Calculated properties

The reaction O-H* + Hf(NMe2)4 → O-Hf(NMe2)3* + HNMe2 (Hf(NMe2)4 = tetrakis(dimethylamido)hafnium) at a full inhibitor layer of butyltrihydroxysilane (bound by Si(nBu)(OH)3 + H* → SiC4H11O2* + H2O; 2.8 per nm²) on amorphous SiO2 with 4.1 OH/nm² (1.45 nm² cell, gas at 10 Pa) was studied in transition-state theory on rev-vdW-DF2//r2SCAN+rVV10 (remark: not checked against measurements; an unconfirmed saddle; one patch of a glass that a learned potential made; the slab has a lower form; with estimated vibrations), where its log10 of the rate constant of the reaction from the adsorbed state in s⁻¹ (250 °C) equals 2.7.
Within transition-state theory on optB88-vdW//r2SCAN+rVV10, the reaction O-H* + Mo(NtBu)2(NMe2)2 → O-Mo(NtBu)2(NMe2)* + HNMe2 (Mo(NtBu)2(NMe2)2 = bis(tert-butylimido)bis(dimethylamido)molybdenum) at a full inhibitor layer of butylphosphonic acid (bound by BuPO3H2 + OH* → PC4H10O3* + H2O; 5.4 per nm²) on amorphous Al2O3 with 7.2 OH/nm² (1.11 nm² cell, gas at 10 Pa) (remark: not checked against measurements; crowded by its periodic images; from a constrained structure, not a true saddle; one patch of a glass that a learned potential made; the reference layer relaxed to a lower form; the slab has a lower form; with estimated vibrations) is found to have a log10 of the rate constant of the reaction from the adsorbed state in s⁻¹ (250 °C) of -172.2.
The reaction SiMe3(NHSiMe3) → hmds* + H* (by N-H scission, opening one of the surface's Si-N bonds; SiMe3(NHSiMe3) = hexamethyldisilazane) on a-Si3N4 slab terminated by NH2 (4.3 nm⁻²) and NH (4.3 nm⁻²) (1.16 nm² cell, gas at 10 Pa) was studied in transition-state theory on optB88-vdW//r2SCAN+rVV10 (remark: r2SCAN+rVV10 missed its lab check on sticking probabilities; its edge-sharing tetrahedra may be unusually reactive; one patch of a glass that a learned potential made; the saddle covers only part of the step; the slab has a lower form; with estimated vibrations), where its log10 of the rate constant of the reaction from the adsorbed state in s⁻¹ (250 °C) equals -9.0.
The reaction SiMe(NMe2)3 → C7H20N3Si* + H* (by C-H scission, with the H going to the surface's N; SiMe(NMe2)3 = tris(dimethylamino)(methyl)silane) on pristine (100) surface of TiN (1.16 nm² cell, gas at 10 Pa) was studied in transition-state theory on rev-vdW-DF2//r2SCAN+rVV10 (remark: this method missed its lab check on sticking probabilities; with estimated vibrations), where its log10 of the rate constant of the reaction from the adsorbed state in s⁻¹ (250 °C) equals 2.1.
Within transition-state theory on HSE06-D3(BJ)//r2SCAN+rVV10, the reaction O-[C4H12NSi]* + HfCl4 → O-HfCl3* + [C4H12NSi]Cl* at a full inhibitor layer of bis(dimethylamino)dimethylsilane (bound by SiMe2(NMe2)2 + H* → SiC4H12N* + C2H7N; 2.0 per nm²) on amorphous TiO2 with 4.1 OH/nm² (1.46 nm² cell, gas at 10 Pa) (remark: not checked against measurements; one patch of a glass that a learned potential made; with estimated vibrations) is found to have a log10 of the rate constant of the reaction from the adsorbed state in s⁻¹ (250 °C) of 2.5.
The reaction HfCl4 → HfCl3* + Cl* at a full inhibitor layer of acetic acid (bound by AcOH + OH* → C2H3O2* + H2O; 3.8 per nm²), less one molecule per cell, on disordered RuO2 layer on Ru(0001), with 3.8 OH per nm² (a model of ruthenium's native oxide) (1.57 nm² cell, gas at 10 Pa) was studied in transition-state theory on rev-vdW-DF2//r2SCAN+rVV10 (remark: not checked against measurements; its electronic state is in doubt; one patch of a glass that a learned potential made; the reference layer relaxed to a lower form; with estimated vibrations), where its log10 of the rate constant of the reaction from the adsorbed state in s⁻¹ (250 °C) equals 8.8.
Within transition-state theory on rev-vdW-DF2//r2SCAN+rVV10, the reaction [C4H9S]* + HfCp2Cl2 → Cl* + [C4H9S]Hf(C5H5)2Cl (HfCp2Cl2 = dichlorobis(cyclopentadienyl)hafnium) at a full inhibitor layer of butanethiol (bound by BuSH → C4H9S* + ½ H2; 6.1 per nm²), less one molecule per cell, on bare Cu(111) (1.48 nm² cell, gas at 10 Pa) (remark: not checked against measurements; an inhibitor lifts off the surface, over an unknown barrier; from a constrained structure, not a true saddle; with estimated vibrations) is found to have a log10 of the rate constant of the reaction from the adsorbed state in s⁻¹ (250 °C) of -19.6.
Within transition-state theory on rev-vdW-DF2//r2SCAN+rVV10, the reaction BuSH → SBu* + H* (by S-H scission; BuSH = butanethiol) on F-terminated amorphous HfO2 (6.7 F nm⁻²) (1.19 nm² cell, gas at 10 Pa) (remark: this method missed its lab check on sticking probabilities; includes a rearrangement of the surface; one patch of a glass that a learned potential made; the slab has a lower form; with estimated vibrations) is found to have a log10 of the rate constant of the reaction from the adsorbed state in s⁻¹ (250 °C) of 4.5.
The reaction [C5H7O2]* + HfCl4 → Cl* + [C5H7O2]HfCl3* at a full inhibitor layer of acetylacetone (enol) (bound by Hacac + OH* → C5H7O2* + H2O; 3.1 per nm²) on amorphous Ta2O5 with 4.7 OH/nm² (1.27 nm² cell, gas at 10 Pa) was studied in transition-state theory on ωB97M-V//r2SCAN+rVV10 (remark: not checked against measurements; from a constrained structure, not a true saddle; one patch of a glass that a learned potential made; the slab has a lower form; the top may be a constrained point on the way into the layer; with estimated vibrations), where its log10 of the rate constant of the reaction from the adsorbed state in s⁻¹ (250 °C) equals 1.4.
The reaction HfCl4 → HfCl3* + Cl* at a full inhibitor layer of ethanol (bound by EtOH → C2H5O* + ½ H2; 5.4 per nm²), less one molecule per cell, on clean Co(0001) surface (1.47 nm² cell, gas at 10 Pa) was studied in transition-state theory on rev-vdW-DF2//r2SCAN+rVV10 (remark: not checked against measurements; from a constrained structure, not a true saddle; the inhibitors move aside, over an unknown barrier; the reference layer relaxed to a lower form; the top may be a constrained point on the way into the layer; with estimated vibrations), where its log10 of the rate constant of the reaction from the adsorbed state in s⁻¹ (250 °C) equals 8.6.
Within transition-state theory on optB88-vdW//r2SCAN+rVV10, the reaction Hf(NMe2)4 → C8H23HfN4* + H* (by C-H scission; Hf(NMe2)4 = tetrakis(dimethylamido)hafnium) at a full inhibitor layer of CF3COOH (bound by CF3COOH → C2OF3* + O* + ½ H2; 3.4 per nm²) on bare W(110) (1.48 nm² cell, gas at 10 Pa) (remark: not checked against measurements; from a constrained structure, not a true saddle; the adsorbed precursor is ionized, so this holds only at about one per cell; with estimated vibrations) is found to have a log10 of the rate constant of the reaction from the adsorbed state in s⁻¹ (250 °C) of 12.8.
Within transition-state theory on rev-vdW-DF2//r2SCAN+rVV10, the reaction [CHO2]* + Hf(NMe2)4 → NMe2* + [CHO2]Hf(NMe2)3* (Hf(NMe2)4 = tetrakis(dimethylamido)hafnium) at a full inhibitor layer of HCOOH (bound by HCOOH → CHO2* + ½ H2; 7.6 per nm²), less one molecule per cell, on clean Ru(0001) surface (1.57 nm² cell, gas at 10 Pa) (remark: not checked against measurements; from a constrained structure, not a true saddle; with estimated vibrations) is found to have a log10 of the rate constant of the reaction from the adsorbed state in s⁻¹ (250 °C) of -5.7.
The reaction Et2S → C2H5S* + C2H5* (Et2S = diethyl sulfide) on clean Mo(110) surface (1.12 nm² cell, gas at 10 Pa) was studied in transition-state theory on optB88-vdW//r2SCAN+rVV10 (remark: r2SCAN+rVV10 missed its lab check on sticking probabilities; with estimated vibrations), where its log10 of the rate constant of the reaction from the adsorbed state in s⁻¹ (250 °C) equals 6.1.
The reaction HfCl4 → HfCl3* + Cl* at a full inhibitor layer of aniline (bound by aniline + OH* → C6H6N* + H2O; 4.3 per nm²), less one molecule per cell, on amorphous InGaZnO4 with 6.9 OH per nm² (1.16 nm² cell, gas at 10 Pa) was studied in transition-state theory on optB88-vdW//r2SCAN+rVV10 (remark: not checked against measurements; from a constrained structure, not a true saddle; one patch of a glass that a learned potential made; the slab has a lower form; with estimated vibrations), where its log10 of the rate constant of the reaction from the adsorbed state in s⁻¹ (250 °C) equals 5.0.